Calculated properties

crystal & symmetry & method & remark & highest zone-center phonon [cm-1] \\
\hline
Al2CuPt & P-3m1, #164 & EAM (force field) & without LO-TO splitting & 265 \\